{"compound": "trigonal Ga6 Hf10 N1", "space_group": "P-31m", "system": "(11-20) facet, 7.9 Å film", "method": "r2SCAN", "mean nearest-neighbour distance [angstrom]": 2.528, "height difference between the highest and lowest nuclei in the film [angstrom]": 6.973, "minimum nearest-neighbour distance [angstrom]": 2.219}
{"compound": "ZrNbSn2S8", "space_group": "Pm", "system": "Bi substituting for Sn (site 2 of 2), 1 in 8", "method": "SevenNet-0 (machine-learned potential)", "remark": "doubtful: it includes the strain energy of another functional's geometry", "energy of substitution [eV]": 0.40}
{"compound": "tetragonal Ag2 Mg1 Sn1 Te4", "space_group": "I-4", "system": "Cd replacing Ag (site 2 of 2), 1 in 8", "method": "PBEsol", "remark": "doubtful", "energy of substitution [eV]": -0.44}
{"compound": "TaS2", "space_group": "R3m", "method": "r2SCAN+rVV10", "unit-cell edge length a [angstrom]": 6.691, "lattice parameter c [angstrom]": 35.94}
{"compound": "HfLi3AuHg", "space_group": "P3m1", "method": "r2SCAN", "V/N [Å³ per atom]": 18.3}
{"compound": "orthorhombic At2 Bi3 Li1 O4", "space_group": "Amm2", "system": "(110) facet, 4.0 Å film", "method": "r2SCAN", "γ_surf [J/m^2]": 0.40}
{"compound": "Hg3S2Se", "space_group": "Cc", "system": "In substituting for Hg (site 1 of 3), 1 in 18", "method": "r2SCAN", "unit-cell edge length a [angstrom]": 7.381, "length of lattice vector b [angstrom]": 12.79, "lattice parameter c [angstrom]": 7.382, "average distance from the dopant site to its 4 nearest neighbors [angstrom]": 2.536, "ΔV/V (per-atom volumes) [%]": 0.783}
{"compound": "S4 Se2 Sn3", "system": "As replacing Se in a sheet, 16.7% As", "method": "r2SCAN", "calculated largest energy gap near the Fermi level [eV]": 0.876, "calculated ε(lowest unoccupied) − ε(highest occupied) [eV]": 0.000}
{"compound": "CrPt12Pd3", "space_group": "P4/mmm", "system": "Fe substituting for Pt (site 2 of 5), 8.33% Fe", "method": "rVV10", "D(E) averaged from about 0.4 eV below to about 0.4 eV above E_F [states/eV per atom]": 1.182, "electron spin polarization in an energy window around E_F [%]": 7.13, "net magnetic moment of the simulation cell (spin only) [μB]": 7.865, "max. atomic spin moment m_s [μB]": 3.184}
{"compound": "ZnSn2Bi", "space_group": "R3m", "system": "(11-20) surface, 6.5 Å film", "method": "PBEsol", "remark": "doubtful", "D(E) averaged from about 0.2 eV below to about 0.2 eV above E_F [states/eV per atom]": 0.300}
{"compound": "tetragonal Ir8 Pt1", "space_group": "I4/mmm", "system": "(100) facet, 16.3 Å film", "method": "r2SCAN", "D(E) averaged from about 0.2 eV below to about 0.2 eV above E_F [states/eV per atom]": 1.149}
{"compound": "CrWB8", "space_group": "Pmmm", "method": "r2SCAN", "D(E) averaged from about 0.4 eV below to about 0.4 eV above E_F [states/eV per atom]": 0.119, "mixing enthalpy with respect to Pnnm CrB4 and Pnnm WB4 [meV atom⁻¹]": 20.57}